First-principles data

hydroxylated m-ZrO₂(-111) at a bridging OH coverage of 4.5 nm⁻², surface O atom (bonded to Zr, and to Zr of the adsorbate; accepting an H bond from O; 0.3 Å above the adsorbate-free surface's top heavy atom) beside the adsorbed product of the step O-Zr(C5H5)(NMe2)2* + H2O → O-Zr(C5H5)(NMe2)(OH)* + HNMe2 (earlier: ZrCp(NMe2)3 binds at O-H and loses NMe2 as HNMe2), coverage 0.75 per nm² | r2SCAN+rVV10 (remark: the product may have lower forms) | oxygen–zirconium bond length: 2.05 Å | bond length between surface O and adsorbate Zr: 1.93 Å | H-bond distance as acceptor, measured to the H on the donor O: 2.00 Å